[RPBE//r2SCAN+rVV10] clean Si(001)-2x1 with its in-plane lattice constant changed by −3.0%, reaction SiHCl3(g) → SiHCl2* + Cl* (dissociative adsorption; the two halves go to the two atoms of one dimer) at whichever two nearby dimer atoms give the lowest path (bare Si and bare Si), 2.22 nm² surface cell (remark: not checked against measurements): adsorption energy before reaction (negative if bound) = 0.17 eV, reaction energy (from the separated reactants to the product) = -1.41 eV
[RPBE//r2SCAN+rVV10] alpha-cristobalite SiO₂ (101) surface, single silanol coverage 4.9 /nm², reaction OH* + MeSO3H → O3SMe* + H2O (surface group's replacement), 1.63 nm² surface cell (remark: not checked against measurements): adsorption energy before reaction (negative if bound) = -0.48 eV, reaction energy (from the separated reactants to the separated products) = 0.00 eV, reaction energy (from the separated reactants to the separated products, at the best site found) = 0.02 eV, reaction energy (from the separated reactants to the adsorbed products, before desorption) = -0.16 eV, desorption energy of the gaseous product = 0.17 eV